formula & symmetry & functional & remark & highest zone-center phonon frequency [cm-1] \\
\hline
Zn2AgZr3 & #123 & PET-MAD-S 1.6 (machine-learned potential) & without LO-TO splitting & 186 \\